DFT results

Compound	Space group	System	Theory	Remark	Result
FeCoPd6	P4/mmm	(001) plane strained biaxially by -2.25%	GGA-PBEsol	-	out-of-plane strain ε⊥ for the (001) orientation 2.941 %
Mn3Zn11	Immm	-	MACE-MPA-0 (machine-learned potential)	-	lowest ω_opt(Γ) (< 0 if imaginary) 31.06 cm^-1
2H-TaS2	-	under uniaxial strain of +2.4% in the [1-100] direction	r2SCAN+D3(BJ)	-	electronic density of states near the Fermi level (within about 0.2 eV) 0.774 states/eV per atom; strain energy Es 6.502 meV/atom; uniaxial stress (tension positive) 4.372 GPa
Cs4ZnCdSb2H2	Pm	under uniaxial strain of +1% in the [001] direction	GGA-PBEsol	doubtful	hole effective mass mh* harmonically averaged over directions 0.382 m_e
LiSnNO	Pmmn	-	r²SCAN	-	mean atomic volume 10.6 Å³ per atom
Ta3Au5	P4/mmm	-	rSCAN	-	reflectance (589 nm) 53.28 %; refractive index at a wavelength of 589 nm 3.765; optical constant k at λ = 589 nm 3.087; refractive index at a wavelength of 193 nm 1.565; optical constant k at λ = 193 nm 2.173
Hf11Ru	Immm	-	rMS-RPBEl	-	electronic density of states near the Fermi level (within about 0.4 eV) 1.044 states/eV per atom
Pd2Se3	Cmcm	-	r2SCAN+rVV10	-	median optical transition energy E_med 2.581 eV
Au7Ag2	P-31m	-	EAM (force field)	-	elastic stiffness coefficient c44 26.50 GPa; VRH Poisson's ratio 0.406; speed of sound (longitudinal, polycrystalline) 3.336 km/s; polycrystalline transverse sound velocity 1.327 km/s; elastic Debye temperature θD 174.5 K
Sn5Se6	C2/m	-	BLYP	doubtful: it includes the strain energy of another functional's geometry	formation enthalpy -0.34 eV atom⁻¹
Mo2VReTe8	Imm2	+2% biaxial strain in the (010) plane	rev-vdW-DF2	doubtful: two programs disagree under rev-vdW-DF2	strain energy Es 8.820 meV/atom
TaPt6Ga	P4/mmm	-	TM	-	mean atomic volume 15.1 Å³ per atom
vacancy-ordered double perovskite Rb2SnCl6	-	-	r²SCAN	-	VRH Poisson's ratio 0.265; speed of sound (longitudinal, polycrystalline) 2.875 km/s; polycrystalline transverse sound velocity 1.625 km/s; elastic Debye temperature θD 175.0 K
CoPd4Ni2Au	P4mm	-	MGGAC	-	total magnetic moment per atom 0.61 Bohr magnetons per atom
Sc4PtPd2Zn	R-3m	-	r2SCAN+rVV10	-	electronic density of states near the Fermi level (within about 0.2 eV) 0.644 states/eV per atom
ordered Ga1.5Al0.5O3	Cmc2_1	-	r²SCAN	-	mean atomic volume 10.5 Å³ per atom